We ran HSE06+D3 on CaCdIn(OH)S3 (R3m) and found that its volume is 17.5 Å³ per atom.